According to mBJ, AlGa2P3 (space group I-4m2) (+2% biaxial strain in the (001) plane) has an electron effective mass of 0.37 m_e. According to r²SCAN, the zinc sulfide ZnS (space group #186) ((0001) plane strained biaxially by +1.6%) has an electron effective mass of 0.19 m_e. In the lab, unstrained ZnS (phase not stated) shows an electron mass of 0.28 m_e (at Γ). According to BLYP, the strontium platinum oxide Sr4PtO6 (space group #167) (uniaxial strain ε = +2% along [1-100]) (remark: doubtful) has an electron effective mass of 2.20 m_e. According to PBEsol, HfSiC2 (space group R3m) (remark: doubtful) has an electron effective mass of 0.44 m_e.